Computed values

[PBEsol] LaSc2Al3, (110) surface slab, about 12 Å thick (on the ordered crystal's own axes): lattice constant a = 4.893 Å, lattice constant b = 10.61 Å, mean distance to the nearest neighbour = 2.933 Å, height between the outermost atoms = 10.28 Å
[HSE06] indium tantalate (space group Pnc2), Hg_In defect, 1 in 4: lattice constant a = 5.338 Å, lattice constant b = 4.791 Å, lattice constant c = 5.747 Å, mean distance from the doped site to its 6 nearest neighbours = 2.239 Å, change in volume per atom = 1.452 %
[r2SCAN] Cd8Se5Te3 (space group P3m1), Br_Te defect (site 1 of 3), 1 in 9: lattice constant a = 4.462 Å, lattice constant c = 29.07 Å, mean distance from the doped site to its 4 nearest neighbours = 2.944 Å, change in volume per atom = 0.501 %
[r2SCAN] La4N2Se3 (space group C2/c), Ge_N defect, 25% Ge: lattice constant a = 13.25 Å, lattice constant b = 11.19 Å, lattice constant c = 6.624 Å, mean distance from the doped site to its 4 nearest neighbours = 2.890 Å, change in volume per atom = 6.549 %
[r2SCAN] BeAg2SiS4 (space group I-4), Sn_Si defect, 1 in 5: lattice constant a = 5.647 Å, lattice constant c = 9.791 Å, mean distance from the doped site to its 4 nearest neighbours = 2.405 Å, change in volume per atom = 2.126 %
[r2SCAN] Ti2Sn (space group P6_3/mmc), Zn_Sn defect, 1 in 12: lattice constant a = 4.709 Å, lattice constant c = 5.618 Å, mean distance from the doped site to its 11 nearest neighbours = 2.870 Å, change in volume per atom = -0.900 %
[PBEsol] CuH (space group P63mc), Pb substituting for Cu, 1 in 18: lattice constant a = 2.802 Å, lattice constant c = 4.859 Å, mean distance from the doped site to its 4 nearest neighbours = 2.356 Å, change in volume per atom = 5.960 %
[r2SCAN] CaMg4Pd2 (space group P4_2/mnm), Al_Mg defect, 1 in 16: lattice constant a = 8.114 Å, lattice constant c = 4.414 Å, mean distance from the doped site to its 9 nearest neighbours = 2.854 Å, change in volume per atom = -1.230 %
[r2SCAN] zircon-type scandium vanadate, Ga_V defect, 1 in 8: lattice constant a = 6.776 Å, lattice constant c = 6.173 Å, mean distance from the doped site to its 4 nearest neighbours = 1.824 Å, change in volume per atom = 0.780 %
[r2SCAN] Rh4NiZn (space group C2/m): lattice constant a = 4.581 Å, lattice constant b = 7.907 Å, lattice constant c = 4.584 Å, density = 11.27 g/cm³, mean distance to the nearest neighbour = 2.627 Å, β of the conventional cell = 108.1 °
[r2SCAN] Sr2Ir2InSi (space group P4mm), Ba_Sr defect (9-fold site), 1 in 8: lattice constant a = 4.356 Å, lattice constant c = 7.793 Å, mean distance from the doped site to its 9 nearest neighbours = 3.501 Å, change in volume per atom = 1.249 %
[r2SCAN] In2Ga2PAs3 (space group P-4m2), Be_Ga defect, 1 in 8: lattice constant a = 4.084 Å, lattice constant c = 11.72 Å, mean distance from the doped site to its 4 nearest neighbours = 2.312 Å, change in volume per atom = -1.752 %